Formula  Symmetry  System  Method  Remark  Result
bare TiN(100)  -  C atom (bonded to 3 H and S) of intact adsorbed MeSO3H, coverage 0.86 per nm²  PBEsol ΔSCF on r2SCAN+rVV10 geometries  its lab check passed, but had no case like this; at best metastable, as a reacted form is lower  Fermi-referenced C 1s XPS binding energy calibrated to a single measured peak 287.26 eV
O-precovered Ru(0001) (0.25 ML, hcp sites, 2×2)  -  N atom (bonded to N and C, and to Ru of the surface) of intact adsorbed benzotriazole, 0.99 nm⁻² coverage  r2SCAN ΔSCF on r2SCAN+rVV10 geometries  its lab check passed, but had no case like this  Fermi-referenced N 1s XPS binding energy calibrated to a single measured peak 399.04 eV
NiCl2(10-14)  -  top Ni atom (originally bonded to 5 Cl) carrying 1 Me2amd (the surface has 1 Cl fewer; Me2amd = N,N'-dimethylacetamidinate), 1.44 nm² cell  r2SCAN+rVV10  -  Bader charge q of the nickel atom 1.12 e; sum of the Bader charges of the ligands -0.37 e; outward relaxation of the Ni atom 0.32 Å; shortest bond length between the Ni atom and the surface 2.41 Å; number of bonds anchoring the nickel atom to the surface that remain 4
β-SiC  -  Gd substitutional on Si, 1E20 defects/cc, defect charge -1, free-carrier scattering off  HSE06 (partly with r2SCAN force constants) + T-matrix and Boltzmann transport  the same calculation in r2SCAN missed its lab check on dopants that give free carriers; from a small supercell, whose images affect the defect strongly  mean phonon-defect scattering rate at 2 THz (mass perturbation only) 2.0 ns⁻¹; mean phonon-defect scattering rate at 3 THz (mass perturbation only) 20 ns⁻¹; mean phonon-defect scattering rate at 4 THz (mass perturbation only) 250 ns⁻¹; mean phonon-defect scattering rate at 6 THz (mass perturbation only) 180 ns⁻¹; mean phonon-defect scattering rate at 8 THz (mass perturbation only) 71 ns⁻¹; mean phonon-defect scattering rate at 12 THz (mass perturbation only) 62 ns⁻¹
vacuum-separated HfO2 (101) slab containing 6 cation planes and constructed from the tetragonal structure (space group P42/nmc)  -  indexing cell 3.6 × 3.6 × 5.2 Å, adsorbates: none, defects per 45 Å² cell: 1 Mg_Hf and 1 V_O, dopant location: middle layers  one-shot HSE06 on r2SCAN+rVV10 orbitals and geometries  not checked against measurements; includes the doped film's leaving its phase; the k-mesh can miss a band edge  IE (higher-E_vac face) 7.36 eV; ionization energy (IE) on the side with the lower vacuum energy 7.22 eV; electron affinity of the surface with the higher vacuum level 1.92 eV; electron affinity (EA) on the lower-vacuum-level side 1.79 eV; calculated Eg (counting any surface states) 5.4 eV
β-Si3N4(10-10) bearing 4.5 NH2 groups and 4.5 NH groups per nm²  -  reaction NH2* + H2S → SH* + NH3 (surface group's replacement), in-plane supercell area 1.32 nm²  transition-state theory on rev-vdW-DF2//r2SCAN+rVV10  not checked against measurements  log10 of the rate constant in s⁻¹ from an intermediate at 300 °C 3.6; log10 of the rate constant in s⁻¹ from an intermediate at 400 °C 4.9
GeSi3  P-4m2, No. 115  As in an interstitial position, chemically ordered alloy  DD-RSH-CAM  -  nearest-neighbor As-Si distance (charge state +1) 2.32 Å; nearest-neighbor As-Si distance (charge state 0) 2.27 Å; nearest-neighbor As-Si distance (charge state -1) 2.26 Å
saddle point for the gas-phase Ga(CH3)3 + BCl3 → Ga(CH3)2Cl + BCl2CH3 ligand-exchange reaction  -  reaction path with 2S+1 = 1  ωB97X-D3(BJ)  -  imaginary frequency magnitude 310 cm⁻¹; Hirshfeld group charge Q of the atoms originating from the first reactant -0.01 e